Computed values

crystal; space group; case; theory; remark; net magnetization [Bohr magnetons per atom]
ZnFeIr2; Fm-3m; -; PBEsol+SOC; -; 1.0
TiCoIrAl; P4_222; -; DFT-r2SCAN; -; 0.2
Ru5Rh3; Im-3m; keeping the Ru5Co3 lattice; DFT-PBEsol; doubtful; 0.1
Na2FeSnS4; Fmm2; -; DFT-HSE06; -; 0.0
MnPdPtO6; P312; -; DFT-r2SCAN; -; 0.3
ordered PbCuCrTe0.5S2.5; Pm; -; DFT-PBEsol; -; 0.5
CoNi5O8; F-43m; +1% biaxial strain in the (111) plane; DFT-r2SCAN; doubtful: the cells may be in different spin or electronic states, so their differences needn't come from the stated change; 0.7
TaCo2; Fd-3m; pressure: 12 GPa; DFT-r2SCAN; -; 1.0
Cm3CdO4; R-3m; -; DFT-PBEsol; -; 0.0
Cu2VGaO4; P-6m2; keeping the Cu2AlGaO4 lattice; DFT-HSE06; -; 0.2
CuFeBr2I2; P1; (010) biaxial strain, ε = -2%; DFT-PBEsol; -; 0.0
TiMnO3; R3c; at 10 GPa; DFT-r2SCAN; -; 0.0